NiPtGe (space group Pm), +2% [001] uniaxial strain; DFT-PBEsol; maximum distance from Pt to its first-shell neighbors: 3.092 angstrom; average Poisson strain: -0.863 %
PdPtIr2Si4 (space group Pm), under biaxial strain of -1.6% in the (001) plane; DFT-r2SCAN; maximum distance from Pt to its first-shell neighbors: 3.008 angstrom; strain perpendicular to the (001) plane: 1.348 %
Fe3PtNi8 (space group Pmmm); DFT-PBEsol; maximum distance from Pt to its first-shell neighbors: 2.574 angstrom
Ni2Pt3CoFe2 (space group Pmm2), under biaxial strain of +0.5% in the (001) plane; DFT-PBEsol; maximum distance from Pt to its first-shell neighbors: 2.644 angstrom; strain perpendicular to the (001) plane: -0.534 %
NiPtMo (space group Imm2), +2% [001] uniaxial strain; DFT-PBEsol; maximum distance from Pt to its first-shell neighbors: 2.700 angstrom; average Poisson strain: -0.626 %
Pt3ZrSe8 (space group C2/m), +3% [001] uniaxial strain; PBE+D3(BJ); maximum distance from Pt to its first-shell neighbors: 2.604 angstrom; average Poisson strain: -1.275 %
Cu5Pt (space group Cmmm), -1% [001] uniaxial strain; DFT-r2SCAN; maximum distance from Pt to its first-shell neighbors: 2.616 angstrom; average Poisson strain: 0.412 %
CrPtO2 (space group C2/m), +2.4% [001] uniaxial strain; DFT-PBEsol; maximum distance from Pt to its first-shell neighbors: 2.029 angstrom; average Poisson strain: -0.913 %
NiPtGe2 (space group Pmn2_1); DFT-PBEsol; maximum distance from Pt to its first-shell neighbors: 2.887 angstrom
Pt7Si4 (space group Imm2); DFT-PBEsol; maximum distance from Pt to its first-shell neighbors: 2.953 angstrom
Fe3CoPt4 (space group C2/m), -0.5% uniaxial strain along [001]; DFT-PBE; maximum distance from Pt to its first-shell neighbors: 2.733 angstrom; average Poisson strain: 0.145 %
PdPt4 (space group C2/m), under biaxial strain of -0.5% in the (001) plane; DFT-PBEsol; maximum distance from Pt to its first-shell neighbors: 2.781 angstrom; strain perpendicular to the (001) plane: 0.668 %
Ni2Pd3PtSi3 (space group Amm2), -1% [001] uniaxial strain; DFT-PBEsol; maximum distance from Pt to its first-shell neighbors: 2.424 angstrom; average Poisson strain: 0.401 %
TiPt3Si4 (space group Pm), -1.5% biaxial strain in the (001) plane; DFT-PBE; maximum distance from Pt to its first-shell neighbors: 3.117 angstrom; strain perpendicular to the (001) plane: 1.604 %
Pt3PdGeSi3 (space group Pm), -1% uniaxial strain along [100]; DFT (LDA); maximum distance from Pt to its first-shell neighbors: 2.950 angstrom; average Poisson strain: 0.359 %
NiPt8Fe7 (space group Cmmm), under biaxial strain of -2% in the (001) plane; DFT-PBEsol; maximum distance from Pt to its first-shell neighbors: 2.723 angstrom; strain perpendicular to the (001) plane: 1.479 %